Simulation summary

[HSE] (010)-oriented Sr₂PdO₄ surface (space group Pbam, orthorhombic), slab thickness = 4.9 Å: valence band maximum below the vacuum level = 4.6 eV
[GGA-PBEsol] (10-11)-oriented Ba₂SH₂ surface (space group P-3m1, trigonal), slab thickness = 10.2 Å: valence band maximum below the vacuum level = 2.8 eV
[TASK] (100)-oriented Tl₂TiO₃ surface (space group Pnma, orthorhombic), slab thickness = 18.9 Å: valence band maximum below the vacuum level = 5.0 eV
[rVV10] MnPd₂O₆ (space group P-31m, trigonal), nanosheet, 1L nanosheet: valence band maximum below the vacuum level = 7.8 eV
[HSE12s] (10-10)-oriented Li₃LaAs₂ surface (space group P-3m1, trigonal), slab thickness = 14.9 Å: valence band maximum below the vacuum level = 4.3 eV
[rVV10] NiS₆F₂ (space group C2/m, monoclinic), nanosheet, 1L nanosheet (remark: not the ground state): valence band maximum below the vacuum level = 5.7 eV
[SCAN] Al2PAs (space group Pca21), (100) surface, 6.8 Å film: valence band maximum below the vacuum level = 5.9 eV
[PBE0@PBE] Sn2GeS3, sheet: valence band maximum below the vacuum level = 5.2 eV
[AM05] tin monoselenide, (110)-cut slab, approximately 8 Å thick, with S on the outermost Se sites: valence band maximum below the vacuum level = 4.4 eV
[HSEsol] InSbSeTe₂ (space group R-3m, rhombohedral), nanosheet, number of layers: 2: valence band maximum below the vacuum level = 5.1 eV
[HSE12s+SOC] Sr₂AuBi, (110)-cut slab, approximately 8 Å thick, with Sb on the outermost Bi sites: valence band maximum below the vacuum level = 3.0 eV
[HSE12s+SOC] (11-20)-oriented FrKCl₂ surface (space group R-3m, rhombohedral), slab thickness = 7.0 Å: valence band maximum below the vacuum level = 6.3 eV
[EV93] (110)-oriented Si₄C₃Ge surface (space group Pmc2₁, orthorhombic), slab thickness = 8.6 Å: valence band maximum below the vacuum level = 4.9 eV
[HISS] (010)-oriented gadolinium pyrosilicate surface (space group P2₁/c, monoclinic), slab thickness = 5.5 Å: valence band maximum below the vacuum level = 7.6 eV
[HISS] (100)-oriented Cd₄AsSe₂I surface (space group I-42m, tetragonal), slab thickness = 15.6 Å: valence band maximum below the vacuum level = 5.6 eV
[GGA-PBEsol] (001)-oriented Ba₂HfO₄ surface (space group I4/mmm, tetragonal), slab thickness = 20.0 Å: valence band maximum below the vacuum level = 3.8 eV
[r²SCAN] Ba2HgSbBi (space group Cmc21), (100) surface, 7.4 Å film: valence band maximum below the vacuum level = 3.7 eV
[PBEsol+D3(BJ)] (010)-oriented In₂AlP₃ surface (space group Cm, monoclinic), slab thickness = 6.1 Å: valence band maximum below the vacuum level = 5.4 eV
[GAM] NiSe (space group P63/m), (0001) surface, 3.7 Å film: valence band maximum below the vacuum level = 5.0 eV
[r²SCAN] (100)-oriented Mg₃SnSe₄ surface (space group I-42m, tetragonal), slab thickness = 12.3 Å: valence band maximum below the vacuum level = 5.7 eV
[rev-vdW-DF2] Pb4CdS5 (space group Immm), (100) surface, 4.1 Å film (remark: doubtful: the cells may differ in a second way, such as a distortion that only some of them made, so their differences needn't come from the stated change): valence band maximum below the vacuum level = 4.9 eV
[PBEsol+D3(BJ)] (010)-oriented cesium bromodiiodide surface (space group Pnma, orthorhombic), slab thickness = 13.1 Å: valence band maximum below the vacuum level = 5.8 eV
[r²SCAN] (111)-oriented vacancy-ordered double perovskite cesium hexabromotellurate surface (space group Fm-3m, cubic), slab thickness = 6.3 Å: valence band maximum below the vacuum level = 6.2 eV
[vdW-DF-C09] GaTeSiAs (space group P3m1, trigonal), nanosheet, number of layers: 4 (remark: doubtful): valence band maximum below the vacuum level = 5.2 eV